Si(100)(2×1) saturated with one OH/H pair per dimer (all OH on one side of the row), reaction MoO2Cl2 → MoOCl2(H)* + O* (in which the surface's Si-Si bond parts, with what it took from the surface in brackets), 10 Pa gas pressure, 1.18 nm² cell; transition-state theory on rev-vdW-DF2//r2SCAN+rVV10 (remark: this method missed its lab check on sticking probabilities; other bonds change too; with estimated vibrations); log10 of the net rate per site in s⁻¹ at 150 °C, for this reaction in the absence of competing ones: -6.0; log10 of the net rate per site in s⁻¹ at 250 °C, for this reaction in the absence of competing ones: -5.1; log10 of the net rate per site in s⁻¹ at 350 °C, for this reaction in the absence of competing ones: -4.5; log10 of the net rate per site in s⁻¹ at 450 °C, for this reaction in the absence of competing ones: -4.0
electron-attachment-induced dissociation of gaseous NbO into O⁻ and a neutral niobium atom; CCSD(T)//ωB97X-D3(BJ) (remark: not checked against measurements; some of this molecule's thresholds have a large triples correction); thermochemical threshold E_th(0 K): 6.36 eV
B-niobium pentoxide, Ge atom occupying a Nb lattice site; HSE06 (remark: a charge may not be stable; not checked against measurements); emission FWHM at 300 K for electron capture in charge state 0: 0.78 eV
HfZrO4 (Pc), F on O's site next to F on O's site, polar orthorhombic phase, Hf and Zr in alternate (001) planes, charge -2, on the O site with 2 Zr at 2.04 to 2.16 Å and 1 Hf at 2.13 Å and the O site with 2 Zr at 2.03 to 2.16 Å and 1 Hf at 2.13 Å, atom: Zr with 6 O at 2.20 to 2.88 Å and 2 F at 2.20 to 2.31 Å, 2.2 Å from the defect; HSE06 ΔSCF on r2SCAN geometries (remark: such values missed their lab check, which had only other elements); Zr 3d binding energy shift with respect to the pristine bulk: -2.96 eV
oxidative addition reaction Rh(acac)(g) + HCl(g) → RhH(acac)Cl(g), acac: acetylacetonate; PW6B95-D3(BJ)//ωB97X-D3(BJ) (remark: the same calculation in ωB97M-V missed its lab check on transition metals' reaction enthalpies; a ground state's spin is unsure); ΔH of reaction at 298 K: -155.1 kJ mol⁻¹
Ni_6 cluster supported on a WS₂ monolayer, most favorable adsorption geometry found, cluster unreacted with the surface; PBEsol (remark: the same calculation in r2SCAN+rVV10 missed its lab check); island binding energy per atom with respect to well-separated adatoms (> 0 if bound): 0.16 eV; energy to remove one atom from the cluster as an isolated adatom: 0.17 eV; energy per atom relative to the bulk metal: 1.49 eV; binding energy per atom relative to free atoms (positive = bound): 3.97 eV; reaction energy for dissociation into adsorbed fragments of 4 and 2 atoms: 0.34 eV; reaction energy for dissociation into adsorbed fragments of 3 and 3 atoms: 0.27 eV
aluminum nitride (AlN), aluminum vacancies, q = -3, n_def = 1 × 10²⁰ cm⁻³, no scattering by free carriers; HSE06 (partly with r2SCAN force constants) + T-matrix and Boltzmann transport (remark: the same calculation in r2SCAN missed its lab check on dopants that give free carriers; the defect's scattering is probably a little low; a lower structure may have been missed; this charge state may not be the stable one); κ_L (⊥ c, 300 K): 139 W/mK; phonon thermal conductivity parallel to the c-axis at T = 300 K: 130 W/mK
clean a-InGaZnO₄ slab, C atom (bonded to 3 H and N; one of 2 alike) of intact adsorbed SiMe3(NMe2), 0.86 nm⁻² coverage; PBEsol ΔSCF on r2SCAN+rVV10 geometries (remark: its lab check passed, but had no case like this; one small patch, and a learned potential made the glass); BE(C 1s) relative to E_vac of the surface prior to adsorption (single-line experimental calibration): 291.41 eV